First-principles data

With HSE06@PBE, we obtain for ordered Ge₀.₅Si₂.₅N₄ [I-4, no. 82] a calculated lowest direct bandgap of 5.215 eV.

Calculations on CdFeSe₂ [Cm, no. 8] with DFT-PBEsol yield a largest local magnetic moment (spin contribution) of 2.961 μ_B.

With r2SCAN+D4, we obtain for Ga2PAs [P3m1] a softest optical mode frequency at q = 0 (negative if unstable) of 55.17 1/cm.

Calculations on a nanosheet of CeTe₃ with MS2 (remark: doubtful) yield a near-Fermi-level density of states (DOS, window half-width ≈ 0.2 eV) of 1.312 states/eV per atom and a spin polarization near the Fermi level of 81.69 %.